## monoclinic hafnia (space group P2_1/c, No. 14), boron interstitial, total magnetization (μB): 1 for q = +2, 0 for q = +1, metastable minimum for q = +2
DD-r2SCAN results
remark: one charge is never the lowest (negative U); such values missed their lab check
vertical photoluminescence energy for electron capture at charge +2: 1.56 eV
vertical optical transition energy for electron ionization at q = +1: 4.49 eV